r²SCAN+rVV10 gives Gd:Hf0.5Zr0.5O2 in the antipolar Pbca phase, 6.25 cation% Gd, with compensating V_O on 1.56% of O sites (fully relaxed Hf15Zr15Gd2O63 supercell, one special quasi-random structure) an effective coordination number of O of 3.4 and a mean bond length of O of 2.143 Å.

RPBE//r²SCAN+rVV10 gives the reaction TaCl5 → TaCl4* + Cl* (dissociative adsorption) on bare Ru(0001) facet (periodic surface cell, 1.01 nm²) (remark: r2SCAN+rVV10 missed its lab check on barriers) an activation barrier (from the adsorbed state) of 0.13 eV, a transition-state energy (relative to the separated reactants) of -1.12 eV, a reverse barrier of -0.03 eV and an overall barrier (largest rise from any state to a later one) of 0.16 eV.